Relaxed structures from a DFT study of an As vacancy near the interface of Al2O3 on In-terminated InAs(001)

They can include metastable forms and reference structures, such as a clean host or a free molecule. Learned potentials proposed many of the starting structures, and made any amorphous part.

A periodic cell (Al124As79H4In96O208, charge -1), relaxed in HSE06:
511
Lattice="12.2171 12.2171 0 -12.2171 12.2171 0 -0.1269 -0.2775 28.9809" pbc="T T T"
In 3.29 5.483 0.018
In 3.311 17.7 0.023
In -9.521 12.411 0.311
In 2.681 12.386 0.316
In 6.34 8.748 0.498
In -5.912 8.818 0.519
In -0.245 21.225 0.508
In -3.303 6.158 0.593
In -0.283 9.012 0.564
In -2.917 11.798 0.634
In -6.063 15.259 0.613
In -3.237 18.37 0.599
In 9.312 11.779 0.674
In 6.138 15.268 0.674
As 1.401 4.225 1.464
As 1.413 16.44 1.461
As 4.462 7.342 1.653
As 4.464 19.578 1.66
As 1.452 10.587 1.803
As 1.465 22.82 1.783
As -1.471 13.561 1.9
As 10.756 13.574 1.902
As -7.819 13.738 1.856
As 4.383 13.712 1.868
As -4.789 10.643 2
As 7.432 10.597 2.001
As -1.624 7.428 2.127
As -4.67 16.822 2.135
As -1.57 19.662 2.121
As 7.535 16.836 2.182
In 3.009 8.979 3.227
In 3.014 21.222 3.228
In 0.064 5.821 3.269
In 0.084 18.035 3.272
In 2.864 3.033 3.354
In -6.312 12.198 3.443
In 5.909 12.162 3.425
In -3.062 15.16 3.377
In 2.858 15.243 3.355
In 9.167 15.164 3.379
In 5.906 6.064 3.51
In -3.18 9.077 3.465
In 9.055 9.055 3.465
In 0.025 12.083 3.471
In 5.901 18.319 3.531
In 0.044 24.313 3.461
As 1.489 7.466 4.809
As 1.504 19.7 4.803
As -1.513 4.443 4.915
As -7.762 10.544 4.882
As 4.459 10.51 4.866
As -1.604 10.599 4.94
As 10.631 10.607 4.92
As -4.658 13.659 4.893
As 7.557 13.653 4.861
As -1.51 16.646 4.897
As 4.395 16.71 4.946
As 4.399 4.477 4.958
As -4.715 7.592 4.996
As 7.5 7.559 4.979
As -10.723 13.67 4.974
As 1.469 13.672 4.964
In -3.113 6.008 6.39
In -0.074 8.986 6.378
In 2.996 12.084 6.409
In 9.056 12.117 6.425
In -6.203 15.174 6.434
In 6.027 15.188 6.387
In -3.127 18.181 6.376
In -0.052 21.227 6.362
In -0.073 2.929 6.503
In 2.938 6.036 6.498
In -6.199 9.133 6.506
In 5.992 9.075 6.5
In -9.206 12.105 6.469
In -3.132 12.146 6.469
In -0.098 15.134 6.516
In 2.932 18.259 6.493
As 1.447 10.55 7.882
As 4.535 13.629 7.904
As -4.67 16.693 7.941
As 7.543 16.725 7.919
As -1.623 19.744 7.885
As 1.444 22.784 7.93
As 1.423 4.487 8.021
As -1.639 7.537 7.968
As 4.498 7.518 8.027
As 7.536 10.614 7.982
As -4.674 10.655 8.025
As -7.665 13.618 8.01
As -1.644 13.65 8.036
As 10.548 13.653 7.974
As 1.421 16.704 7.993
As 4.506 19.778 7.981
In 12.09 12.086 9.43
In 2.995 15.138 9.44
In 3.016 2.972 9.5
In -0.171 5.974 9.523
In 9.053 9.012 9.453
In -9.185 9.131 9.492
In -3.145 9.109 9.534
In 2.959 9.095 9.479
In -0.03 12.077 9.451
In 6.017 12.149 9.514
In 9.019 15.201 9.491
In -6.185 18.173 9.546
In -0.173 18.212 9.472
In 6.025 18.232 9.498
In -3.201 15.199 9.568
In -6.104 12.195 9.65
As 1.347 1.479 10.936
As 1.413 7.518 10.935
As 1.475 19.735 10.854
As -4.732 7.579 11.037
As -1.579 10.642 11.021
As 4.462 10.643 11.011
As 10.579 10.566 10.954
As 1.411 13.711 10.95
As 4.513 16.647 10.992
As -1.706 16.78 11.046
As -4.649 19.721 11.039
As -1.726 4.474 11.105
As -7.722 10.669 11.093
As 7.51 13.715 11.056
As -7.628 16.568 11.104
As -4.548 13.64 11.238
In 2.962 5.978 12.388
In 2.825 18.101 12.409
In -0.03 21.227 12.358
In -0.089 9.028 12.466
In 5.981 9.04 12.475
In 9.067 12.125 12.469
In 2.924 12.231 12.483
In -9.332 12.262 12.485
In -0.51 14.897 12.507
In -0.177 2.893 12.577
In -3.281 6.035 12.613
In -6.259 9.068 12.637
In -2.334 12.72 12.558
In 5.953 15.168 12.667
In -3.27 18.151 12.719
In -6.007 15.184 12.846
H -5.179 9.906 13.761
As 4.348 7.557 13.909
As 7.484 10.658 13.932
As 1.307 16.489 13.886
As -1.401 19.687 13.905
As 4.227 19.73 13.924
As 1.3 22.926 13.902
As 1.324 4.564 13.966
As -1.7 7.609 14.022
As 1.452 10.596 13.955
As 10.589 13.509 14.177
As 4.42 13.593 14.198
As -7.899 13.716 14.156
As 7.345 16.817 14.249
As -4.578 16.653 14.499
In 9.22 9.152 15.127
In -2.766 9.779 15.122
As -2.624 12.361 15.13
In -9.347 9.305 15.37
In 8.698 14.864 15.373
In 3.062 3.38 15.495
In 5.747 5.996 15.509
In 2.939 9.183 15.533
In 3.097 15.467 15.493
In 0.093 18.156 15.472
In -0.116 6.068 15.552
In -0.186 11.573 15.725
In 5.874 11.888 15.688
In 5.571 18.318 15.705
H -3.973 19.934 15.65
In -0.285 23.972 15.726
In -1.882 15.261 15.787
O -5.191 13.317 15.949
In -6.812 12.14 15.973
O 7.174 13.562 16.012
O -7.52 10.123 16.081
O 4.752 10.089 16.13
O -1.216 22.163 16.25
O -0.894 9.645 16.329
O 3.961 5.05 16.442
O -5.513 7.831 16.491
O 3.968 17.105 16.506
O -1.387 5.137 16.767
O -1.25 17.3 16.78
O 6.376 7.514 16.897
O 1.52 18.912 16.927
O 1.354 6.741 16.978
O 3.741 7.723 17.143
Al -6.92 8.772 17.082
Al 5.167 8.736 17.198
O -3.774 9.861 17.189
O -11.013 12.238 17.199
O 4.245 19.6 17.24
O 2.381 2.588 17.324
O 8.367 9.758 17.277
O 1.059 12.306 17.321
O 2.351 14.806 17.347
O -3.317 14.816 17.371
O 8.946 14.865 17.421
O 1.841 21.764 17.401
Al 3.007 6.113 17.532
O -2.548 7.698 17.537
Al 7.963 8.013 17.535
O 1.801 9.656 17.544
Al -4.246 8.203 17.631
Al -4.921 13.576 17.65
Al 3.124 18.256 17.632
O -2.441 19.906 17.555
O -0.739 1.697 17.772
Al -2.498 5.93 17.766
Al 7.261 13.537 17.771
O -0.791 14.268 17.767
Al -2.352 18.161 17.784
Al -1.509 21.408 17.808
Al 0.952 1.628 17.927
O -4.121 5.287 17.895
Al -1.454 9.117 17.861
O 6.036 12.245 17.925
O -3.971 17.543 17.868
Al 0.883 13.937 17.956
Al 1.341 8.095 18.13
O -6.298 12.386 18.082
Al 1.345 20.24 18.078
Al -10.359 11.073 18.342
Al 1.857 11.178 18.421
O 8.675 12.649 18.423
O -6.449 9.625 18.527
Al 8.67 10.926 18.529
Al -3.49 10.972 18.513
O -3.579 12.678 18.48
Al -4 15.954 18.52
O 5.688 9.6 18.602
Al 8.207 15.938 18.594
Al 9.996 13.937 18.692
Al -2.272 13.971 18.713
O -5.481 14.994 18.685
O -1.746 10.64 18.779
O 10.431 10.632 18.806
O 6.725 14.953 18.757
O -0.204 20.647 18.843
Al 2.942 3.129 18.936
O 2.607 4.865 18.918
O -0.223 8.4 18.94
O -8.796 11.37 18.893
O 3.434 11.548 18.916
Al -7.116 11.199 19.026
Al 5.095 11.216 18.977
Al 2.934 15.308 18.957
O 2.634 17.049 18.986
O -4.744 7.703 19.238
O 2.488 19.562 19.229
O 2.409 7.337 19.317
O 7.573 7.693 19.281
O -6.668 17.323 19.418
O -2.188 5.889 19.499
O 5.495 17.312 19.46
O -2.083 18.174 19.517
O 1.616 2.097 19.585
O 1.571 14.35 19.617
O -11.427 11.495 19.837
O -2.984 15.275 19.843
O -2.994 3.005 19.862
Al -5.853 6.478 19.886
Al 6.402 6.486 19.877
O -4.148 10.159 19.894
O 0.797 11.513 19.925
O 8.022 10.221 19.956
Al -6.394 15.731 20.01
Al -1.007 11.49 20.146
Al 11.198 11.488 20.139
O 4.227 14.812 20.079
O -7.978 14.853 20.059
Al 5.786 15.721 20.052
Al -5.654 9.14 20.17
Al 6.57 9.136 20.172
O 5.281 7.793 20.34
O -1.567 13.15 20.253
O 10.626 13.129 20.292
O 0.291 18.38 20.33
Al 1.955 5.691 20.393
O 0.236 6.144 20.355
O -6.941 7.818 20.361
Al 1.977 17.862 20.45
O -0.656 3.358 20.454
Al -1.073 5 20.516
Al 3.573 7.887 20.53
O -0.648 15.61 20.532
Al -0.592 20.004 20.499
Al 3.568 20.123 20.502
Al -0.572 7.778 20.581
Al -1.035 17.259 20.579
O -6.673 10.727 20.757
O 5.537 10.765 20.756
Al -3.111 6.558 20.897
Al -3.126 18.83 20.852
O -2.322 20.384 20.941
Al 0.849 2.778 21.021
O -2.328 8.124 20.969
Al 0.858 15.01 21.091
O -4.739 6.06 21.219
O -9.24 9.405 21.21
O 2.981 9.391 21.226
O -4.726 18.275 21.232
Al -2.112 2.358 21.357
Al -3.289 9.713 21.404
Al 8.924 9.724 21.419
Al -10.669 12.15 21.365
Al -2.102 14.61 21.355
O 3.115 6.48 21.483
O -1.613 10.519 21.509
O 10.595 10.539 21.512
Al 1.541 12.136 21.453
O 3.109 18.736 21.482
O 1.717 4.217 21.553
O -8.911 12.295 21.573
O 3.296 12.275 21.638
O -6.285 13.287 21.64
O 5.938 13.276 21.647
Al 4.238 13.823 21.635
Al -7.977 13.86 21.608
O -5.51 15.782 21.553
O 6.699 15.775 21.571
O 1.745 16.44 21.625
O -2.075 5.466 21.878
O -4.856 8.796 21.907
O 7.36 8.786 21.917
Al -8.141 10.636 21.928
Al 4.089 10.621 21.921
O -2.075 17.746 21.891
O 0.272 20.495 21.9
O 0.294 8.259 21.974
O 0.837 1.381 22.083
O 0.843 13.6 22.134
Al -5.615 11.735 22.232
Al 6.597 11.707 22.23
O -3.944 11.156 22.306
O -3.434 13.871 22.31
O 8.775 13.867 22.343
O 8.273 11.14 22.358
Al 1.623 21.539 22.426
O 0.843 23.147 22.411
Al 1.668 9.306 22.507
O 0.848 10.905 22.484
Al -5.129 14.382 22.584
Al 7.08 14.364 22.601
Al -5.137 5.118 22.686
Al -5.116 17.343 22.701
O -1.226 2.957 22.914
Al 4.049 6.385 22.949
O -8.373 14.907 22.906
O 3.858 14.889 22.918
O -1.229 15.166 22.947
O -6.919 17.367 22.987
O 5.284 17.365 22.985
Al 4.046 18.622 22.951
O 4.841 7.893 23.146
Al -0.798 10.735 23.089
Al -0.793 22.986 23.07
O -7.387 7.916 23.169
O -6.85 10.935 23.157
O 5.367 10.902 23.162
Al 1.504 4.568 23.331
O 0.13 5.596 23.438
Al 6.548 8.134 23.367
Al -5.677 8.15 23.354
Al -3.231 12.398 23.419
Al 8.979 12.396 23.446
Al 1.553 16.824 23.418
O 0.163 17.84 23.423
O -3.767 4.328 23.507
O -1.365 12.405 23.49
O 10.854 12.426 23.491
O -3.738 16.54 23.51
Al -0.138 1.686 23.631
Al -1.763 4.928 23.595
O -9.197 10.434 23.571
O 3.023 10.356 23.591
Al -1.751 17.19 23.603
Al -0.148 13.9 23.664
Al 0.019 7.418 23.817
O 1.796 8.198 23.831
O -5.043 12.793 23.768
O 7.157 12.776 23.781
Al 0.025 19.665 23.786
O 1.76 20.486 23.783
O -4.988 6.609 23.917
Al -7.418 15.934 23.899
Al 4.803 15.921 23.908
O 2.849 5.55 24.018
O -4.961 18.823 23.955
O 2.906 17.834 24.082
O 1.087 3.124 24.246
O -0.736 9.348 24.166
O 6.366 15.047 24.178
O -5.865 15.059 24.157
O -0.728 21.607 24.152
O -1.758 6.707 24.285
O 1.104 15.36 24.291
O -1.718 18.96 24.285
Al -7.945 11.346 24.425
Al 4.271 11.262 24.442
O -3.285 11.315 24.927
O -5.647 9.065 24.95
O 6.585 9.059 24.95
O 8.933 11.341 24.962
O -7.705 12.929 25.037
O 4.473 12.854 25.044
Al 2.615 21.449 25.013
Al -3.916 3.607 25.106
Al 2.654 9.142 25.073
Al -3.852 15.847 25.12
O 0.604 0.916 25.23
O -2.172 4.123 25.322
O 0.598 13.12 25.25
Al -5.715 13.514 25.311
Al 6.498 13.462 25.329
O -2.123 16.384 25.337
O 4.499 4.511 25.533
Al 7.498 10.442 25.526
Al -4.733 10.46 25.52
O 4.492 16.628 25.54
Al 3.38 5.928 25.708
Al -5.005 6.36 25.694
O 0.409 7.542 25.688
Al -4.862 18.611 25.749
O 0.397 19.785 25.665
O 3.579 7.72 25.763
O 4.212 10.111 25.778
O -8 10.205 25.758
Al 3.652 18.256 25.766
O 3.475 20.081 25.765
Al 1.314 2.464 25.859
Al -0.258 9.248 25.891
O -4.022 14.226 25.878
O 8.17 14.215 25.905
Al 1.326 14.666 25.887
Al -0.242 21.519 25.877
Al -1.893 6.857 26.003
O 1.421 10.145 25.99
Al -1.713 19.116 26.017
O 1.413 22.422 25.968
Al -7.087 8.489 26.08
O -4.941 16.835 26.15
O 7.211 16.824 26.146
Al 5.217 8.403 26.154
O -5.758 11.737 26.201
O 6.444 11.697 26.207
O -6.644 6.767 26.254
O -0.846 10.896 26.425
Al -11.559 11.81 26.415
Al 0.664 11.766 26.416
O -0.849 23.16 26.429
O 5.874 6.845 26.52
O -3.601 7.082 26.455
Al -2.528 11.172 26.538
O -3.426 19.289 26.486
Al 9.683 11.178 26.572
Al 4.098 13.536 26.623
Al -8.094 13.609 26.621
O 5.638 14.382 26.7
O -6.562 14.476 26.687
O -9.453 14.567 26.715
Al -1.317 4.021 26.839
O 2.758 14.509 26.767
Al 5.646 16.157 26.763
Al -6.542 16.273 26.755
O -1.565 8.396 26.855
O 8.434 9.936 26.92
O -3.806 9.967 26.923
Al -1.271 16.269 26.862
O -1.473 20.663 26.907
O 0.201 3.158 27.006
O -0.862 5.717 27.019
O 0.224 15.364 27.038
O -0.719 17.94 27.016
O 2.273 5.66 27.062
Al 5.116 10.932 27.106
Al -7.087 10.977 27.099
O 2.438 17.949 27.065
Al 0.858 18.852 27.118
Al 0.714 6.599 27.154
Al -3.484 14.021 27.596
Al 8.711 14.02 27.625
Al -3.144 8.568 27.745
O -6.697 9.363 27.665
O 5.523 9.358 27.712
O -8.141 12.19 27.747
O -2.751 12.419 27.703
O 9.427 12.412 27.743
Al -3.092 20.764 27.743
O 4.048 12.128 27.752
O -2.129 2.878 27.912
O -2.117 15.099 27.896
O -11.257 12.598 27.994
O 0.942 12.552 28.002
H -3.076 5.053 28.128
H -2.928 17.278 28.148
O -7.208 16.492 28.38
O 5.026 16.467 28.386
O 0.888 7.569 28.542
O 0.981 19.819 28.517
In -0.243 2.093 28.818
O -4.673 13.918 28.823
In -0.249 14.283 28.815
O -4.241 7.737 28.906
O -2.189 9.708 28.944
O 7.529 13.962 28.853
O -4.177 19.94 28.92
O -2.165 21.935 28.958

A periodic cell (Al124As79H4In96O208, charge -2, net moment 1 μB), relaxed in HSE06:
511
Lattice="12.2171 12.2171 0 -12.2171 12.2171 0 -0.1269 -0.2775 28.9809" pbc="T T T"
In 3.32 5.462 0.021
In 3.288 17.69 0.023
In -9.528 12.39 0.304
In 2.672 12.374 0.333
In -5.877 8.732 0.463
In 6.298 8.809 0.516
In -0.254 8.97 0.5
In 6.143 15.194 0.546
In -3.238 6.142 0.585
In 9.252 11.838 0.619
In -3.303 18.374 0.587
In -0.299 21.272 0.565
In -2.912 11.762 0.655
In -6.066 15.254 0.682
As 1.407 4.203 1.438
As 1.395 16.443 1.467
As 4.461 19.561 1.641
As 4.46 7.342 1.653
As 1.44 10.566 1.787
As 4.384 13.721 1.846
As 1.458 22.818 1.802
As -1.478 13.553 1.896
As 10.741 13.574 1.878
As -7.827 13.7 1.863
As -4.797 10.58 1.98
As 7.417 10.637 1.993
As -1.581 7.424 2.122
As 7.53 16.785 2.074
As -1.62 19.649 2.109
As -4.678 16.828 2.182
In 2.999 8.971 3.222
In 3.011 21.196 3.219
In 2.85 3.011 3.337
In 0.083 5.794 3.255
In 2.86 15.241 3.344
In 0.055 18.036 3.264
In -3.169 9.05 3.447
In 9.029 9.066 3.443
In -6.312 12.143 3.422
In 5.886 12.181 3.43
In -3.066 15.139 3.378
In 9.151 15.166 3.354
In 5.888 6.08 3.524
In 0.016 12.066 3.455
In 5.92 18.264 3.471
In 0.013 24.31 3.451
As 1.491 7.448 4.803
As 1.492 19.681 4.795
As -1.52 4.43 4.894
As 4.376 4.47 4.936
As -7.769 10.509 4.876
As 4.439 10.517 4.861
As -1.604 10.577 4.926
As 10.612 10.589 4.912
As -4.678 13.633 4.87
As 7.559 13.646 4.859
As 1.471 13.657 4.938
As -1.525 16.643 4.891
As 4.409 16.69 4.93
As 1.466 1.444 4.953
As -4.711 7.543 4.955
As 7.488 7.582 4.967
In -3.114 5.986 6.385
In -0.074 8.965 6.365
In -9.245 12.077 6.427
In -3.155 12.114 6.437
In 2.97 12.076 6.42
In 9.051 12.1 6.431
In -6.227 15.161 6.395
In 6.016 15.157 6.395
In -3.139 18.2 6.351
In -0.08 21.196 6.359
In -0.09 2.917 6.493
In 2.931 6.021 6.497
In -6.199 9.074 6.476
In 5.99 9.097 6.486
In -0.095 15.122 6.481
In 2.94 18.238 6.475
As 1.411 10.546 7.889
As -7.729 13.62 7.942
As 4.512 13.608 7.923
As -4.708 16.72 7.881
As 7.558 16.679 7.91
As -1.639 19.715 7.907
As 1.43 22.747 7.905
As 1.41 4.47 8.01
As -1.632 7.519 7.956
As 4.497 7.533 7.988
As -4.681 10.609 7.988
As 7.523 10.611 7.999
As -1.66 13.638 7.977
As 10.574 13.611 7.973
As 1.409 16.691 7.969
As 4.523 19.727 7.979
In -0.099 12.071 9.447
In 2.957 15.134 9.44
In -0.102 24.263 9.447
In 2.974 2.938 9.5
In -0.157 5.969 9.524
In 6.011 5.974 9.517
In 9.035 8.999 9.472
In -3.131 9.096 9.524
In 2.979 9.109 9.453
In -6.2 12.144 9.527
In 5.994 12.131 9.548
In -3.201 15.232 9.453
In 9.044 15.157 9.48
In -0.189 18.155 9.491
In 6.043 18.167 9.503
In 3.006 21.291 9.46
As 1.471 19.681 10.85
As 1.433 7.556 10.896
As 1.355 13.682 10.937
As 1.417 1.373 10.981
As -4.622 7.471 11.003
As 7.519 7.501 11.05
As 10.592 10.534 10.965
As -7.733 10.609 11.029
As -4.746 13.769 10.992
As 4.505 16.598 10.995
As -1.656 4.392 11.075
As -1.668 10.701 11.055
As 4.41 10.654 11.056
As 7.534 13.679 11.05
As -7.723 16.646 11.056
As -1.717 16.682 11.054
In 2.899 6.016 12.444
In -0.017 9.131 12.407
In 2.86 18.094 12.428
In -0.014 21.187 12.367
In -6.161 9.027 12.485
In 5.919 9.029 12.516
In 9.076 12.088 12.486
In 2.848 12.253 12.542
In -0.122 2.813 12.576
In -3.107 5.995 12.621
In -9.232 12.186 12.572
In -3.028 12.538 12.58
In -0.511 14.786 12.574
In 5.984 15.132 12.653
In -6.138 15.244 12.72
In -3.273 18.133 12.677
As -4.618 10.699 13.834
As -1.361 7.486 13.897
As 7.461 10.638 13.939
As 1.288 16.504 13.902
As -1.432 19.66 13.874
As 4.355 19.712 13.857
As 1.426 22.758 13.948
As 1.422 4.417 13.994
As 4.266 7.592 14.012
As 1.188 10.834 14.029
As 10.649 13.43 14.184
As -7.692 13.585 14.204
As 4.425 13.608 14.208
As 7.456 16.751 14.189
As -4.616 16.596 14.393
In -2.994 21.355 15.127
In -2.972 9.168 15.15
In 8.757 14.796 15.367
In 3.203 3.231 15.496
In 5.804 5.987 15.523
In -9.281 9.098 15.512
In 2.819 9.409 15.462
In -2.874 13.644 15.453
In 3.099 15.507 15.49
In 0.019 18.126 15.498
In -0.003 5.934 15.573
In 5.683 18.225 15.58
H -3.992 19.939 15.637
H -3.91 7.716 15.67
In -6.288 11.756 15.656
In 5.871 11.877 15.709
In -0.178 23.863 15.692
In -0.549 11.843 15.934
O -4.869 13.262 15.986
O 7.198 13.538 15.999
O -7.483 10.043 16.11
O 4.669 10.089 16.17
O -1.222 22.128 16.247
O -1.196 9.8 16.275
O 4.045 4.969 16.41
O 3.976 17.218 16.454
O -1.292 5.159 16.865
O -5.821 7.53 16.854
O 6.351 7.556 16.862
O -1.162 17.385 16.897
O 1.412 18.953 16.939
O 1.428 6.645 17.004
O 3.786 19.893 17.146
Al -7.042 8.728 17.204
Al 5.086 8.714 17.233
O -3.965 9.806 17.243
O -11.039 12.292 17.22
O 1.186 12.273 17.237
O 2.409 2.625 17.347
O 8.323 9.813 17.252
O -3.213 14.705 17.291
O 2.393 14.827 17.344
O 3.738 7.634 17.394
O 8.944 14.862 17.415
Al 3.078 5.998 17.492
Al 7.924 8.076 17.533
O 1.772 9.611 17.464
Al 3.022 18.303 17.537
O 1.747 21.837 17.463
Al -4.268 8.061 17.554
O -2.495 19.945 17.57
O -2.491 7.715 17.684
Al -4.934 13.481 17.738
O -3.986 17.491 17.719
Al -2.384 18.179 17.742
O -0.724 1.824 17.819
Al -2.416 5.953 17.846
Al 7.272 13.555 17.763
O -0.721 13.98 17.835
Al -1.505 21.407 17.825
Al 0.956 1.689 17.94
O -4.044 5.314 17.876
Al -1.42 9.123 17.862
O -6.233 12.268 17.929
O 6.017 12.275 17.915
Al 0.964 13.872 17.944
Al 1.447 8.033 18.123
Al 1.32 20.283 18.11
Al -10.364 11.135 18.369
Al 1.859 11.132 18.376
O 8.673 12.668 18.44
Al -3.929 15.903 18.361
Al -3.533 10.885 18.532
Al 8.673 10.945 18.522
O -3.552 12.607 18.487
Al -3.984 3.747 18.58
O -6.552 9.591 18.612
O 5.702 9.606 18.593
O -5.447 14.971 18.623
Al -2.225 13.914 18.706
Al 10.004 13.96 18.706
O 6.741 14.982 18.729
O -1.766 10.606 18.797
O 10.433 10.655 18.794
O -0.163 8.393 18.899
O -8.805 11.455 18.933
O 3.425 11.456 18.924
O 2.605 17.108 18.935
O -0.236 20.669 18.886
Al 2.974 3.154 18.962
O 2.66 4.901 18.953
Al -7.128 11.214 18.978
Al 5.103 11.221 18.97
Al 2.927 15.369 18.956
O -4.713 7.715 19.268
O 7.548 7.696 19.269
O 2.395 19.585 19.318
O -6.643 17.316 19.39
O 5.527 17.344 19.394
O 2.291 7.409 19.513
O -2.211 18.138 19.49
O 1.637 2.144 19.605
O -2.209 5.858 19.598
O 1.6 14.353 19.604
O -3.002 15.227 19.763
O -2.963 3.037 19.859
Al -5.817 6.486 19.89
Al 6.371 6.503 19.875
O 8.039 10.218 19.946
O -11.431 11.528 19.865
O 0.786 11.524 19.871
O -4.164 10.166 19.96
O -7.927 14.85 20.05
Al -6.335 15.728 19.975
Al 5.779 15.752 20.002
Al -1.02 11.485 20.146
Al 11.196 11.5 20.141
O 4.222 14.865 20.062
Al -5.647 9.123 20.175
Al 6.569 9.163 20.177
O -1.595 13.128 20.305
O 10.635 13.14 20.296
O 0.21 18.404 20.327
Al 1.971 5.743 20.43
O 0.219 6.122 20.424
O -6.944 7.79 20.388
O 5.279 7.821 20.375
Al 1.925 17.942 20.399
O -0.698 15.615 20.483
Al -1.107 17.267 20.521
Al -0.591 20.045 20.545
Al 3.563 20.12 20.527
O -0.637 3.352 20.562
Al -1.087 4.984 20.594
Al -0.524 7.795 20.561
Al 3.571 7.918 20.588
O 5.561 10.829 20.739
O -6.658 10.775 20.752
Al -3.159 18.851 20.831
Al -3.1 6.548 21.002
O -2.283 8.099 21.033
Al 0.816 15.028 21.025
O -2.328 20.392 20.96
Al 0.903 2.804 21.062
O -9.224 9.412 21.228
O -4.758 18.3 21.226
O -4.743 6.056 21.267
O 3.037 9.451 21.261
Al -2.13 14.607 21.322
Al -2.09 2.364 21.372
Al -3.279 9.69 21.435
Al 8.916 9.75 21.426
Al -10.666 12.154 21.391
Al 1.54 12.196 21.388
O 3.176 6.478 21.53
O -1.609 10.514 21.517
O 10.597 10.548 21.52
O -5.487 15.771 21.539
O 6.61 15.821 21.536
O 1.672 16.476 21.545
O 3.082 18.733 21.498
O 1.791 4.232 21.581
O -8.91 12.311 21.604
O 3.294 12.354 21.604
O -6.275 13.282 21.644
Al -7.958 13.869 21.609
O 5.926 13.385 21.738
Al 4.233 13.923 21.657
O -4.841 8.762 21.936
O 7.367 8.805 21.917
Al -8.125 10.658 21.898
Al 4.118 10.732 21.88
O -2.121 17.742 21.867
O 0.296 20.505 21.942
O -2.096 5.388 21.997
O 0.341 8.296 21.961
O 0.862 1.396 22.109
O 0.806 13.636 22.094
Al -5.613 11.709 22.217
O -3.939 11.13 22.341
Al 6.62 11.847 22.283
O -3.443 13.866 22.306
O 8.797 13.858 22.307
O 0.851 10.963 22.43
O 8.262 11.169 22.363
O 0.856 23.147 22.436
Al 1.696 9.386 22.489
Al 1.666 21.544 22.489
Al -5.127 14.369 22.581
Al -5.228 5.087 22.697
Al 7.148 14.555 22.711
Al -5.097 17.338 22.67
O -8.35 14.924 22.909
O 3.666 14.977 22.893
O -1.262 15.198 22.919
O -1.181 2.987 23.012
Al 4.119 6.395 22.976
O -6.871 17.354 23.014
O 5.217 17.366 23.032
Al 3.998 18.626 22.975
Al -0.78 10.775 23.075
Al -0.782 22.977 23.076
O -7.365 7.876 23.214
O 4.87 7.91 23.232
O -6.856 10.919 23.151
O 5.364 10.996 23.158
Al 1.472 16.79 23.326
Al 1.692 4.572 23.379
O 0.309 5.614 23.448
Al -5.648 8.09 23.372
Al 6.581 8.155 23.369
Al -3.231 12.395 23.417
Al 9.001 12.42 23.441
O 0.107 17.834 23.412
O -4.122 3.934 23.485
O -1.367 12.432 23.485
O 10.881 12.429 23.502
O -3.752 16.533 23.506
Al -1.421 4.956 23.622
O -9.207 10.38 23.582
O 2.999 10.454 23.602
Al -0.17 13.93 23.634
Al -1.784 17.171 23.57
Al -0.098 1.675 23.656
Al 0.127 7.482 23.794
O 1.829 8.277 23.813
O -5.044 12.772 23.768
O 7.218 12.843 23.83
Al 0.009 19.652 23.798
O 1.802 20.424 23.809
O -4.924 6.539 23.945
Al -7.382 15.921 23.92
Al 4.647 15.937 23.93
O -4.939 18.832 23.926
O 2.802 17.774 24.04
O 2.983 5.604 24.101
O -0.687 9.412 24.176
O 6.064 14.949 24.232
O -5.834 15.031 24.174
O -0.706 21.586 24.154
O 1.179 3.14 24.276
O -1.587 6.74 24.26
O 1.038 15.366 24.269
O -1.763 18.949 24.286
Al -7.952 11.277 24.426
Al 4.255 11.345 24.429
O -5.601 9.038 24.937
O -3.272 11.335 24.94
O 8.964 11.325 24.948
O 6.601 9.081 24.96
O -7.746 12.863 25.043
Al 2.642 9.236 25.065
O 4.461 12.9 25.105
Al -3.897 15.82 25.106
Al 2.661 21.366 25.054
O 0.653 0.899 25.234
Al -3.856 3.631 25.167
O 0.576 13.149 25.25
O -2.153 4.237 25.267
Al -5.699 13.457 25.318
Al 6.43 13.516 25.334
O -2.171 16.367 25.335
Al -4.704 10.433 25.503
Al 7.498 10.491 25.523
O 4.519 4.389 25.561
O 4.429 16.742 25.581
O 0.46 7.599 25.688
O -7.985 10.108 25.75
Al 3.33 18.16 25.729
Al -4.981 18.569 25.692
O 0.411 19.765 25.68
Al 3.697 6.035 25.785
Al -4.861 6.385 25.753
O 3.491 7.857 25.819
O 4.236 10.187 25.754
O 3.563 19.943 25.775
Al 1.363 2.449 25.877
Al -0.213 9.313 25.898
O -4.03 14.21 25.902
O 8.144 14.251 25.917
Al 1.288 14.695 25.872
Al -0.243 21.472 25.883
Al -1.685 6.908 25.988
O 1.434 10.221 26.013
Al -1.892 19.09 26.002
O 1.442 22.364 25.985
Al -7.001 8.406 26.124
Al 5.156 8.484 26.07
O -4.961 4.616 26.172
O 5.593 6.757 26.244
O -5.759 11.69 26.185
O 6.453 11.744 26.222
O -4.985 16.816 26.151
O -3.401 7.071 26.435
Al -11.526 11.767 26.405
Al 0.659 11.824 26.43
O -0.819 23.118 26.425
O -6.332 6.862 26.512
O -0.841 10.943 26.45
Al -2.527 11.187 26.548
O -3.596 19.305 26.474
Al 9.715 11.16 26.554
Al -8.105 13.541 26.627
Al 4.084 13.59 26.677
O -6.555 14.368 26.703
O 2.734 14.564 26.739
Al -1.283 4.061 26.814
O -9.447 14.513 26.8
O 5.62 14.452 26.796
Al -6.541 16.142 26.775
Al 5.639 16.258 26.751
O -1.569 20.639 26.842
O -1.45 8.434 26.91
O -3.764 9.933 26.9
O 8.407 9.986 26.939
Al -1.325 16.259 26.854
O 0.196 3.126 26.978
O -0.688 5.713 26.957
O 0.193 15.399 27.03
O -0.875 17.959 27.041
O 2.461 5.709 27.067
Al 0.89 6.623 27.113
Al -7.09 10.931 27.083
Al 5.125 10.967 27.103
O 2.242 17.897 27.094
Al 0.696 18.846 27.168
Al -3.5 14.017 27.624
Al 8.728 14.007 27.598
Al -3.08 8.542 27.724
O -6.689 9.358 27.69
O 5.527 9.353 27.666
O -8.159 12.121 27.741
O -2.788 12.407 27.732
O 9.517 12.434 27.693
Al -3.148 20.795 27.745
O -2.144 2.908 27.848
O 4.051 12.152 27.778
O -2.134 15.1 27.92
O -11.265 12.558 27.992
O 0.948 12.602 28.018
H -2.865 5.105 28.122
H -3.102 17.257 28.125
O -7.17 16.453 28.395
O 5.007 16.502 28.392
O 0.872 19.845 28.533
O 0.981 7.538 28.55
In -0.261 2.062 28.775
In -0.248 14.317 28.828
O -4.18 7.702 28.878
O 7.587 13.828 28.871
O -4.681 13.944 28.856
O -4.236 19.961 28.917
O -2.202 21.956 28.94
O -2.173 9.69 28.964
